Calculated properties

Crystal & Symmetry & System & Theory & Remark & Result \\
\hline
Al(C2H5)F2(ads) → Al(C2H5)F(ads) + F(ads) on NiAl(110) with mixed Al/Ni termination & - & - & harmonic transition-state theory on RPBE//rev-vdW-DF2 & - & log10 of the forward rate constant in s⁻¹ at 200 °C 6.3; log10 of the forward rate constant in s⁻¹ at 300 °C 7.5; log10 of the forward rate constant in s⁻¹ at 400 °C 8.4; log₁₀(k_−1/s⁻¹), reverse step, per site with θ = 1 for each reacting adsorbate, T = 300 °C 12.0; log10 of the reaction probability per gas-surface collision at 300 °C -2.5 \\
gas-phase dissociative electron attachment e⁻ + Al(vinyl) → Al + C2H3⁻ & - & - & r2SCAN-D4//ωB97X-D3(BJ) & not checked against measurements & 0 K thermochemical limit for the reaction 2.70 eV \\
gaseous CF2Cl2⁺ & - & doublet, cation of: dichlorodifluoromethane & ωB97X-D3(BJ) & - & Hirshfeld charge on C 0.25 e; Hirshfeld charge per F atom 0.03 e; Hirshfeld charge per Cl atom 0.35 e; Hirshfeld spin density on C 0.02; Hirshfeld spin population on each F atom 0.00; Hirshfeld spin population on each Cl atom 0.50 \\
monoclinic hafnium(IV) oxide & P21/c, No. 14 & tantalum at the hafnium position, net magnetization 1 μB (q = 0), 2 μB (q = -1) & r²SCAN & the host also self-traps holes; such energies were too low in their lab check & vertical optical emission energy, defect to valence band, charge -1 before capture 3.61 eV \\
cation–anion codoped Pca2₁ ZrO2 (Al on 6.25% of cation sites, F on 3.12% of anion sites) & - & 0 GPa, one Zr30Al2O62F2 quasirandom supercell, spatially uniform +P to −P switching, cross-plane oxygen motion through Pbcm & GGA-PBEsol & the same calculation in r2SCAN+rVV10 missed its lab check; real films switch at far lower fields & homogeneous-switching coercive field from the path's steepest slope, forward 13.6 MV/cm; backward intrinsic coercive field (maximum-slope estimate from the switching path) 11.4 MV/cm \\
a-InGaZnO (In:Ga:Zn = 2:1:2) & - & O atom (bonded to 1 In and 2 Ga at 1.85 to 2.28 Å), sample 3, generated by quenching, no defect introduced & r²SCAN & such values missed their lab check; a learned potential made the glass; the sign means little, as η is near 1 & C_Q(¹⁷O) -3.70 MHz; asymmetry parameter η of the electric field gradient tensor 0.94 \\
free-standing α-Al2O3(10-10) slab (corundum, R-3c) with 12 cation layers & - & indices for (a, b, c) = (4.8, 4.8, 13.0) Å, 9 H2O(ads) per 62 Å² on each side & r2SCAN+rVV10 & not checked against measurements & ECN of cation layer 1 from each surface, averaged over the two sides 5.8; ECN of cation layer 2 from each surface, averaged over the two sides 5.8; ECN of cation layer 3 from each surface, averaged over the two sides 5.8; ECN of cation layer 4 from each surface, averaged over the two sides 5.8; ECN of cation layer 5 from each surface, averaged over the two sides 5.8; ECN of cation layer 6 from each surface, averaged over the two sides 5.8 \\
C2H6(ads) → C2H5(ads) + H(ads) on TiN(100) with mixed N/Ti termination & - & - & rev-vdW-DF2 & this method missed its lab check & activation energy from the adsorbed reactant 1.45 eV; Ea,app (from the gas-phase reactant) 1.19 eV \\
amorphous In-Zn-O with In:Zn = 2:1 & - & In atom (neighbours O at 2.07, 2.08, 2.23, 2.25, 2.43 and 2.59 Å; nearest metal In at 3.29 Å; 5.42 Å from the defect) at an O vacancy (charge +1; the missing O was bonded to 3 In; nearest metals In at 1.8 Å, In at 2.3 Å, In at 3.4 Å, In at 3.6 Å and In at 3.7 Å) & r²SCAN & a learned potential made the glass; it may ionize in a larger cell; this form is never the stable one in HSE06 & Ns↑ − Ns↓ in the atom's PAW sphere 0.004 electrons; p-electron spin moment of the atom within its PAW sphere 0.003 electrons; d spin density integrated over the atom's PAW sphere 0.001 electrons \\
CH3CH2CH2CH(ads) → CH3CH2CH2C(ads) + H(ads) on Al3Sc(111) with mixed Al/Sc termination & - & - & harmonic transition-state theory on RPBE//rev-vdW-DF2 & - & log10 of the forward rate constant in s⁻¹ at 200 °C 1.0; log10 of the forward rate constant in s⁻¹ at 300 °C 3.1; log10 of the forward rate constant in s⁻¹ at 400 °C 4.7; log₁₀(k_−1/s⁻¹), reverse step, per site with θ = 1 for each reacting adsorbate, T = 300 °C 7.5 \\
Si(100)-(2×1), with one F on each dimer atom & - & N atom (bonded to 2 C and Si, and to Si of the surface) of intact adsorbed SiMe3(NMe2), coverage 0.85 per nm² & HSE06 ΔSCF on r2SCAN+rVV10 geometries & not checked against measurements & EB(N 1s) − EB(N 1s of N bonded to 2 C and one Si in SiMe3(NMe2) gas) 2.52 eV \\
(N,N'-diisopropylacetamidinato)copper dimer adsorbed on bare Cu(111) & - & adsorbed without dissociation, 0.67/nm² & rev-vdW-DF2 & - & shortest Cu(ads)–Cu(surf) bond 2.60 Å \\
a-InGaZnO (In:Ga:Zn = 5:1:3) & - & O atom (bonded to 1 In, 1 Ga and 2 Zn; 2.81 Å from the defect) at interstitial H (charge -1; as H on metal; nearest metals Zn at 1.7 Å, In at 1.8 Å, Zn at 2.6 Å, Zn at 3.1 Å and Ga at 3.2 Å) & r²SCAN & not checked against measurements; a learned potential made the glass; usually not the lowest form at this charge; without the cell's charged background, about 0.2 eV higher per unit of positive charge; with the core hole its sign may differ & initial-state O 1s core-level binding energy shift relative to the O average in the defect-free film -0.13 eV; O 1s BE shift (initial state only, same atom, defective minus pristine) 0.09 eV \\
Cu2O(100) with 5.6 bridging OH per nm² (a model of copper's native oxide), carrying the product of O-H* + Ru(PhEt)(Et-chd) → O-Ru(PhEt)(Et-chd·H)* & - & reaction Ru(PhEt)(Et-chd·H)* + H2 → RuH(PhEt)(Et-chd·H)* + H* (with that H on an atom that held the fragment), cell footprint 1.43 nm² & r2SCAN+rVV10 & - & Bader charge on the reacting O atom in the transition state -1.10 e; Bader charge on the reacting Ru atom in the transition state 0.83 e \\
amorphous InGaZnO4 & - & O atom (bonded to 2 In, 1 Ga and 1 Zn; to 2 In and 1 Zn without the defect; 2.42 Å from the defect) at an O vacancy (charge +2; the missing O was bonded to 1 In, 1 Ga and 2 Zn; nearest metals Ga at 2.0 Å, Zn at 2.1 Å, Zn at 2.2 Å, In at 2.4 Å and Ga at 3.5 Å) & r²SCAN & such values missed their lab check; a learned potential made the glass & C_Q(¹⁷O) 2.81 MHz; asymmetry parameter η of the electric field gradient tensor 0.48 \\
O atom elimination from CoOBr upon gas-phase electron capture to leave the CoBr⁻ anion & - & - & CCSD(T)//ωB97X-D3(BJ) & not checked against measurements; a ground state's spin is unsure & 0 K thermochemical limit for the reaction 2.92 eV \\